- In3AlN4 in No. 6, -1.5% isotropic strain within the (001) plane: GGA-PBEsol volume per atom 13.9 A^3/atom
- AuCdSn2 in No. 187, ordered, space group P-6m2, 25% unlike pairs: PET-OMAD-S (machine-learned potential) volume per atom 24.3 A^3/atom
- ZrVMoSi6 in P2: GGA-PBE average DOS within approximately ±0.2 eV of the Fermi level 0.369 states/eV per atom
- Zr3Si3N8 in P-6: GGA-PBE (remark: doubtful) hole eff. mass (directional harmonic avg.) 3.545 m_e
- WGe in P-6m2: r2SCAN meta-GGA Debye temperature from elastic constants 381.1 K
- niobium(IV) selenide, 2D sheet, in-plane strain: -1.2%, biaxial: r2SCAN meta-GGA lowest zone-center optical phonon frequency (negative if imaginary) 132.0 cm-1
- Ga2SeS in P63mc, +2% uniaxial strain along [1-100]: PBE+D3 hole eff. mass (directional harmonic avg.) 0.288 m_e, E_strain 2.646 meV atom⁻¹, uniaxial stress σ (positive in tension) 1.653 GPa
- MnFePt2 in Pmmm: MACE-MPA-0 (machine-learned potential) (remark: not the ground state) K_0 193 GPa
- GeCO4 in No. 5, under an applied pressure of 5 GPa: GGA-PBE lattice parameter a 8.680 angstrom, b-axis length 5.270 angstrom, cell parameter along the c axis 6.533 angstrom, volumetric mass density 3.304 g cm⁻³, ⟨d_NN⟩ 1.466 angstrom, smallest first-neighbour distance of germanium 1.746 angstrom
- vanadium(II) iodide in No. 164: DFT-LDA (remark: doubtful) electron effective mass 0.72 m_e
- pyrochlore Dy2Hf2O7, +0.5% [110] uniaxial strain: GGA-PBEsol (remark: doubtful) E_strain -11.99 meV atom⁻¹
- Ruddlesden-Popper Sr2SnO4 in I4/mmm, -1.6% biaxial strain in the (110) plane: GGA-PBEsol (remark: doubtful) hole eff. mass (directional harmonic avg.) 1.333 m_e